Compound  Space group  System  Method  Remark  Surface energy per unit area [J m-2]  expt.
θ-aluminum(III) oxide(1 0 0) surface  -  22.9 Å thick layer  revPBE+D3(BJ)  doubtful: it includes the strain energy of another functional's geometry  1.20  Al2O3 (phase not stated): mean surface energy 0.9 J/m²
oP10-iron tetraboride(0 1 0) surface  -  10.5 Å thick layer  DFT-LDA  doubtful: it includes the strain energy of another functional's geometry  4.09  -
monoclinic Pt3Ni4(1 0 0) surface  C2/m, no. 12  5.3 Å thick layer  DFT (PBE)  -  2.05  -
tetragonal Co2HfSi2(1 0 0) surface  I4/mmm, no. 139  5.6 Å thick layer  PET-MAD-S 1.6 (machine-learned potential)  -  2.87  -
orthorhombic Pt2GeSi(1 0 0) surface  Pmma, no. 51  7.3 Å thick layer  vdW-DF-C09  doubtful: it includes the strain energy of another functional's geometry  1.14  -
trigonal CaCd2Sb2(10-11) surface  P-3m1, no. 164  14.2 Å thick layer  optB86b-vdW  doubtful: it includes the strain energy of another functional's geometry  0.69  -
orthorhombic CGeSi4(1 0 0) surface  Imm2, no. 44  3.6 Å thick layer  PET-OMAD-S (machine-learned potential)  -  1.01  -
beta-gallium sesquioxide(1 0 0) surface  C2/m, no. 12  18.2 Å thick layer  DFT (PBE)  -  0.46  -
rhombohedral GaAl4Sb5(11-20) surface  R3m, no. 160  4.4 Å thick layer  DFT-LDA  doubtful: it includes the strain energy of another functional's geometry  0.62  -
HfZrO4  Pmmn  (010) surface, 3.6 Å film  DFT (PBE)  -  0.80  -
PdNiSi2  Pmn21  (100) surface, 10.2 Å film  DFT (PBE)  doubtful: it includes the strain energy of another functional's geometry  1.54  -
columbite titanium(IV) oxide(0 1 0) surface  -  8.4 Å thick layer  r2SCAN meta-GGA  -  1.13  TiO2 (rutile, P42/mnm): mean surface energy 2.2 J/m² (calorimetry)